Simulation summary

Crystal & Case & Method & Remark & Heaped or upright form energy, taken relative to the flat-lying form [eV] \\
\hline
manganese cluster (n = 3) on a bare NiAl(110) substrate & unreacted with the surface & RPBE & the same calculation in r2SCAN+rVV10 missed its lab check & 0.96 \\
zinc cluster (n = 2) on a bare GaAs(110) substrate & unreacted with the surface & r²SCAN+rVV10 & this method missed its lab check & 0.40 \\
Au_4 on TiN(111):F, with F in all sites of the next N layer & unreacted with the surface & RPBE & the same calculation in r2SCAN+rVV10 missed its lab check; a larger cell may hold a lower, longer shape; rests on an intact structure that is metastable against reacting with the surface; an idealized termination & -0.09 \\
Ni_4 on single-layer MoTe$_{2}$ & unreacted with the surface & r²SCAN+rVV10 & this method missed its lab check; an atom lies within the surface; rests on an intact structure that is metastable against reacting with the surface; the flat form isn't level & 1.29 \\